{"formula": "TlBiCdCl₆", "sg": "P3̄1c", "xc": "r2SCAN+rVV10", "hole mass (in the ab plane) [m_e]": 1.5, "hole mass (along c) [m_e]": 1.1}
{"formula": "K₃AsO₃Se", "sg": "P2₁/m", "xc": "r2SCAN", "hole mass (along b) [m_e]": 4.4, "hole mass (at 13° from c) [m_e]": 21, "hole mass (at 13° from the normal to the bc plane) [m_e]": 47}
{"formula": "Na₃CrNp₂N₆", "sg": "C2/m", "xc": "r2SCAN", "hole mass (at 9° from the normal to the bc plane) [m_e]": 0.90, "hole mass (along b) [m_e]": 0.97, "hole mass (at 9° from c) [m_e]": 9.3}
{"formula": "LiTlBi₂O₆", "sg": "R3", "xc": "r2SCAN", "hole mass (in the ab plane) [m_e]": 3.0, "hole mass (along c) [m_e]": 1.4}